Computed values

Crystal, System, Method, Average Ce–O bond length to the ligand's sulfuryl O atoms [Å], ⟨r(Ce–OOH)⟩ [Å], Mean Ce–O(H2O) bond length [Å], Total number of HBs donated to the outer solvating waters, Number of hydrogen bonds accepted from outer-sphere water molecules
monocation [Ce(SO4)(OH)(H2O)7]⁺ in water solution, "tricapped trigonal prismatic, singlet, ligand bound by 1 sulfuryl O; ligand, in any protonation state: sulfate", B3LYP-D4/C-PCM with 12 explicit outer waters, 2.305, 2.129, 2.541, 12, 7